## model SiOCH: methylated a-SiO2, 2.8 Si-CH3 nm⁻², 1.4 OH nm⁻², reaction O-H* + Ni(dmap)2 → O-Ni(dmap)* + Hdmap (Ni(dmap)2 = bis(1-dimethylamino-2-propoxo)nickel), 1.45 nm² cell
r2SCAN+rVV10 results
remark: one patch of a glass that a learned potential made; the slab may have a lower form
Bader charge on the reacting H atom in the transition state: 0.64 e
Bader charge on the reacting Ni atom in the transition state: 1.15 e
Bader charge on the reacting N atom in the transition state: -1.05 e

## hydroxylated monoclinic ZrO2(-111), with 4.5 bridging OH per nm², carrying the product of Ru(C6H6)(chd) → Ru(C6H6)* + chd, reaction Ru(C6H6)* + H2 → RuH(C6H6·H)*, 1.33 nm² cell
optB88-vdW//r2SCAN+rVV10 results
remark: not checked against measurements; the path runs on past a lower product
reaction energy before product desorption, relative to the separated reactants: 0.13 eV

## a-Al2O3 with a surface OH coverage of 7.2 per nm², reaction GaCl3 → GaCl2* + Cl* at a full inhibitor layer of aniline (bound by aniline + OH* → C6H6N* + H2O; 4.5 per nm²), 1.11 nm² cell
ωB97M-V//r2SCAN+rVV10 results
remark: not checked against measurements; in the adsorbed product the ligand only bridges to the surface; one patch of a glass that a learned potential made; the slab has a lower form
reaction energy before product desorption, relative to the separated reactants: -0.32 eV

## clean (110) surface of tungsten, reaction Mo(NtBu)2(NMe2)2 → Mo(NtBu)(NMe2)2* + NtBu* (Mo(NtBu)2(NMe2)2 = bis(tert-butylimido)bis(dimethylamido)molybdenum) at a full inhibitor layer of aniline (bound by aniline → C6H6N* + ½ H2; 2.7 per nm²), 1.48 nm² cell, gas at 10 Pa
transition-state theory on r2SCAN+rVV10 results
remark: not checked against measurements; from a constrained structure, not a true saddle; the final products' energy is unknown; with estimated vibrations
log₁₀ of the net reaction rate per surface site (s⁻¹) at 150 °C, side reactions ignored: -54.4
log₁₀ of the net reaction rate per surface site (s⁻¹) at 250 °C, side reactions ignored: -45.3
log₁₀ of the net reaction rate per surface site (s⁻¹) at 350 °C, side reactions ignored: -39.1

## a-Si3N4 with 4.3 F/nm² and 4.3 NH/nm², reaction N-H* + Ru(EtCp)2 → N-Ru(EtCp)* + EtCpH (Ru(EtCp)2 = bis(ethylcyclopentadienyl)ruthenium), 1.16 nm² cell, gas at 10 Pa
transition-state theory on ωB97M-V//r2SCAN+rVV10 results
remark: r2SCAN+rVV10 missed its lab check on sticking probabilities; its edge-sharing tetrahedra may be unusually reactive; one patch of a glass that a learned potential made; the slab has a lower form
log10 of the reverse rate constant in s⁻¹ at 250 °C: 4.1

## amorphous WO3 with 4.1 OH per nm² (a model of tungsten's native oxide), reaction O-[C5H13O2Si]* + MoO2Cl2 → O-MoOCl2(O[C5H13O2Si])* at a full inhibitor layer of trimethoxy(propyl)silane (bound by Si(nPr)(OMe)3 + H* → SiC5H13O2* + CH4O; 2.0 per nm²), less one molecule per cell,, 1.46 nm² cell, gas at 10 Pa
transition-state theory on rev-vdW-DF2//r2SCAN+rVV10 results
remark: not checked against measurements; from a constrained structure, not a true saddle; one patch of a glass that a learned potential made; with estimated vibrations
log10 of the surface reaction rate constant relative to the adsorbed state, k in s⁻¹, T = 400 °C: -0.6

## clean (111) surface of copper, HfCl4 adsorbed on a full inhibitor layer of 1,2-ethanedithiol (bound by ethanedithiol → C2H5S2* + ½ H2; 6.1 per nm²), less one molecule per cell,, 1.48 nm² cell
optB88-vdW//r2SCAN+rVV10 results
remark: not checked against measurements; the reference layer relaxed to a lower form
molecular adsorption energy, E(surface + molecule) − E(surface) − E(molecule): -1.27 eV

## clean (0001) surface of ruthenium, reaction HfCp(NMe2)3 → C11H22HfN3* + H* (by C-H scission; HfCp(NMe2)3 = (cyclopentadienyl)tris(dimethylamido)hafnium) at a full inhibitor layer of 1-octanethiol (bound by OctSH → C8H17S* + ½ H2; 5.7 per nm²), 1.57 nm² cell
rev-vdW-DF2//r2SCAN+rVV10 results
remark: not checked against measurements; from a constrained structure, not a true saddle; the inhibitors move aside, over an unknown barrier
transition-state level, with the zero of energy at the separated reactants: 7.87 eV
activation barrier from the adsorbed state: 8.31 eV
transition-state destabilization by the inhibitor (positive if raised), inhibited minus uninhibited surface at their respective best sites: 10.20 eV

## amorphous HfO2 with 6.7 OH per nm², reaction O-[C3H9Si]* + GaCl3 → O-GaCl2* + [C3H9Si]Cl at a full inhibitor layer of (dimethylamino)trimethylsilane (bound by SiMe3(NMe2) + H* → SiC3H9* + C2H7N; 2.5 per nm²), less one molecule per cell,, 1.19 nm² cell
HSE06-D3(BJ)//r2SCAN+rVV10 results
remark: not checked against measurements; one patch of a glass that a learned potential made
transition-state level, with the zero of energy at the separated reactants: 0.25 eV
reaction energy before product desorption, relative to the separated reactants: -0.55 eV
ΔE_rxn (separated reactants → separated products): 0.07 eV

## amorphous MoO3 with 4.1 OH per nm² (a model of molybdenum's native oxide), reaction Mo(C6H6)2 → Mo(C6H6)* + C6H6, 1.46 nm² cell
optB88-vdW//r2SCAN+rVV10 results
remark: r2SCAN+rVV10 missed its lab check on barriers; a higher saddle may lie on the way; a lower path may exist; from a constrained structure, not a true saddle; its electronic state is in doubt; one patch of a glass that a learned potential made; other bonds change too; the path was followed in a higher electronic state
activation barrier from the adsorbed state: 1.09 eV

## amorphous InGaZnO4 with 6.9 OH per nm², reaction O-H* + Hf(NEtMe)4 → O-Hf(NEtMe)3* + HNEtMe (Hf(NEtMe)4 = tetrakis(ethylmethylamido)hafnium), 2.33 nm² cell
HSE06-D3(BJ)//r2SCAN+rVV10 results
remark: not checked against measurements; one patch of a glass that a learned potential made; other bonds change too; the slab has a lower form
reaction energy before product desorption, relative to the separated reactants: -3.21 eV
ΔE_rxn (separated reactants → separated products): -2.22 eV
gaseous product desorption energy: 0.99 eV

## wurtzite-structure (B4) CoO(0001) with 5.7 bridging OH per nm², standing in for the native oxide of cobalt, tricarbonyl(trimethylenemethane)ruthenium adsorbed on a full inhibitor layer of butylphosphonic acid (bound by BuPO3H2 → PC4H10O3* + H*; 2.8 per nm²), less one molecule per cell,, 1.40 nm² cell, gas at 10 Pa
transition-state theory on r2SCAN+rVV10 results
remark: not checked against measurements; with estimated vibrations
log10 θ_mol,eq (fractional, non-reactive) at 250 °C: -5.1